Calculated properties

DFT-r2SCAN gives Cd3Zn5Te8 [R3m] (at 6 GPa) a lattice constant a of 4.270 Å, a lattice constant c of 84.89 Å, a density of 6.262 g/cm³, a mean distance to the nearest neighbour of 2.603 Å, a shortest distance from Te to its first shell of neighbours of 2.556 Å and a longest distance from Te to its first shell of neighbours of 2.721 Å.

PET-OMat-S (machine-learned potential) gives Mo4GeC2P [P-6m2] an energy of formation of -0.2 eV per atom.